When HfTiTaMo (space group F4̄3m) is calculated with DFT (r2SCAN) (remark: the magnetic order is undecided), the net magnetic moment μ is 0.24 μ_B/atom.